hydrogen-occupied oxygen vacancy (one H) in a-In-Ga-Zn-O, metal atomic ratio In:Ga:Zn = 1:4:1 | DD-PBE0 (remark: a learned potential made the glass; not checked against measurements) | standard deviation over sites of the lowest single-hop barrier (charge +1, from H on metal to a hydroxyl) 0.16 eV | standard deviation over sites of the lowest single-hop barrier (charge +1, H moves among the metals) 0.76 eV
amorphous SiO2 surface at a coverage of 4.1 OH per nm², B atom (in BF2; bonded to 2 F, and to O of the surface) of reacted BF3 (split into BF2 (on O) and F (on Si)), at a coverage of 0.69/nm² | r2SCAN on r2SCAN+rVV10 geometries (remark: one small patch, and a learned potential made the glass; the surface is metastable, as it has a lower form; other products may be lower) | Bader charge of B (ground state) 2.43 e | Bader charge of B (with the core hole, counting its charge) 2.36 e | adsorbate's gain of Bader electrons with the core hole (which overstates the charge transfer) 0.53
gas-phase dissociative electron attachment e⁻ + Sn(vinyl)2 → Sn(vinyl)⁻ + C2H3 | ωB97M-V//ωB97X-D3(BJ) (remark: not checked against measurements) | thermochemical threshold energy at 0 K 1.81 eV
SiCl3 on Rh(211) | rev-vdW-DF2 (remark: some starts fell apart, so it may be short-lived) | net Bader charge on the adsorbate 0.04 e | work function change on adsorption (one adsorbate per 1.07 nm²) 0.01 eV | highest harmonic wavenumber of the adsorbate 434 cm-1